First-principles data

NiAu, thin film exposing the (001) face, approximately 14 Å thick, with Ag on the outermost Au sites by DFT-r2SCAN (remark: doubtful) -> vacuum work function 4.23 eV
HgP2(100) slab (space group Pna21, #33), 4.9-Å-thick slab by HISS -> ionisation energy 5.35 eV